Computed values

According to r²SCAN, tetragonal Sr₃Pd₂Cu₄As₆ (I4̄m2, no. 119) has a theoretical band gap of 0.0 eV.
According to HSE, BaAl2Si2O8 (P21/c) has a theoretical band gap of 6.7 eV.
At the r²SCAN+rVV10 level, trigonal NaIn₅Te₆ (P3̄m1, no. 164) shows a theoretical band gap of 0.0 eV.
According to an optimally tuned hybrid with spin-orbit coupling, GaAlGeSiAs2 (P3m1) has a theoretical band gap of 1.6 eV.
According to HSE, monoclinic HgZn₄Te₅ (P2₁, no. 4) has a theoretical band gap of 1.8 eV.
According to r²SCAN, ScZr4N5 (I4/m) has a theoretical band gap of 0.0 eV.
At the HSE06 with spin-orbit coupling level, AlGeSe (R-3m) shows a theoretical band gap of 1.3 eV.
According to HSEsol, orthorhombic Cu₂CdTiSe₄ (Pmn2₁, no. 31) has a theoretical band gap of 1.7 eV.
At the HSE level, tetragonal ZnSiAs₂ (P4̄m2, no. 115) shows a theoretical band gap of 0.8 eV. As measured, ZnSiAs2 (chalcopyrite, I-42d) has a band gap of 1.7 eV (298 K).
At the HSE level, tetragonal Li₃TaTe₄ (I4̄2m, no. 121) shows a theoretical band gap of 2.2 eV.
According to r²SCAN, monoclinic CaMgAl₄C₄ (P2/m, no. 10) has a theoretical band gap of 1.6 eV.
According to r²SCAN, LiIn4AlS8 (F-43m) has a theoretical band gap of 1.7 eV.
At the HSE06+D3 level, monoclinic C₅H₈ON₂F₄ (C2/c, no. 15) shows a theoretical band gap of 6.8 eV.
According to HSE06 with spin-orbit coupling, hexagonal ZrI₂ (P6₃/mmc, no. 194) has a theoretical band gap of 0.8 eV. When ZrI2 (α (β-MoTe2 type), P21/m) is measured, the band gap is 0.1 eV (approximate, electrical).
According to HSEsol, tetragonal Nb₈Mo₆O₇ (P4/mmm, no. 123) has a theoretical band gap of 0.0 eV.
At the DD-r²SCANH with spin-orbit coupling level, orthorhombic Cs₂In₂O₃ (Pnc2, no. 30) shows a theoretical band gap of 3.2 eV.
According to HSE, ZnCo3S4 (P-4m2) has a theoretical band gap of 2.7 eV.
At the HSE level, Cs2TlCdGaTe4 (P212121) shows a theoretical band gap of 2.1 eV.
At the DD-RSH-CAM with spin-orbit coupling level, tetragonal RbTaO₃ shows a theoretical band gap of 4.5 eV.
According to HSE, trigonal TmYO₂Cl₂ (P3m1, no. 156) (remark: 4f levels left out) has a theoretical band gap of 5.8 eV.
According to r²SCAN+U, tetragonal NaPb₂Mg₂V₃O₁₂ (I4₁/acd, no. 142) has a theoretical band gap of 2.8 eV.
At the HSE level, orthorhombic SrB₂C₈ (Ima2, no. 46) shows a theoretical band gap of 0.7 eV.
According to HSEsol, orthorhombic In₂AlAsP₃H₃ (Cmc2₁, no. 36) has a theoretical band gap of 2.2 eV.
At the HSE level, monoclinic SrTh₂GeNb₂O₁₂ (C2/c, no. 15) shows a theoretical band gap of 5.4 eV.